Formula & Symmetry & System & Theory & Remark & Result \\
\hline
monoclinic Ag2ZnSiS4 & Pc & bismuth replacing sulfur (BiS) (site 4 of 4), 1/16 substitution & PBEsol+D3(BJ) & - & net spin magnetization integrated over the cell 1 Bohr magnetons; maximum local spin moment 0.200 Bohr magnetons \\
NbAu2 & P6/mmm & Co substituting for Au, 1 in 18 & vdW-DF2 & - & electronic density of states near the Fermi level (within about 0.4 eV) 0.433 states/eV per atom \\
HgZn2S3 & R3m & Cu substituting for Zn (site 1 of 2), 1 in 8 & HSE06 & doubtful & computed maximum bandgap in the neighbourhood of the Fermi energy 1.576 eV; net spin magnetization integrated over the cell 0.000 Bohr magnetons; maximum local spin moment 0.000 Bohr magnetons \\
tetragonal Na5BrI4 & I4/mmm & sulfur replacing iodine (SI) (site 2 of 2), 1/12 substitution & PBEsol & - & computed maximum bandgap in the neighbourhood of the Fermi energy 3.221 eV; computed highest occupied to lowest unoccupied eigenvalue gap 0.105 eV \\
Mn2CoO6 & C2/m & - & r²SCAN+D3(BJ) & not the ground state & unit-cell edge length a 12.08 Å; b lattice parameter 2.841 Å; unit cell dimension c 5.551 Å; mass density 4.713 g cm⁻³; average nearest-neighbour interatomic distance 1.879 Å; lattice angle β of the conventional cell 101.7 ° \\
orthorhombic Cu7Zn2Ga2 & Imm2 & - & r2SCAN & - & ΔE_f -0.04 eV atom⁻¹ \\
I & Cmcm & - & r²SCAN+D3(BJ) & - & unit-cell edge length a 7.234 Å; b lattice parameter 5.077 Å; unit cell dimension c 9.311 Å \\
tetragonal MgCd4O5 & I4/mmm & - & HSE06 & - & computed direct gap E_g,dir 2.299 eV \\
(10-10)-oriented rhombohedral Zr6RuIn surface & R-3 & 4.7 Å thick film & r2SCAN & - & average nearest-neighbour interatomic distance 2.739 Å; vertical distance between the film's topmost and bottommost nuclei 2.569 Å; separation of the closest pair of atoms 2.579 Å \\
orthorhombic Ca2MgNi2 & Immm & - & r²SCAN+rVV10 & - & ΔE_f -0.07 eV atom⁻¹ \\
orthorhombic Ni2InSn & Pmm2 & neutral tin on the indium site (SnIn) (next to 1 In, 6 Ni and 2 Sn), simulation box of 24 atoms & optB86b-vdW & - & electronic density of states near the Fermi level (within about 0.4 eV) 0.534 states/eV per atom \\
trigonal Y3PdAl5 & P31m & neutral vacant aluminum site (VAl) (6-fold site), vs. pure elements, 27 atoms/cell & TPSS & doubtful: it includes the strain energy of another functional's geometry & energy of formation 2.61 eV \\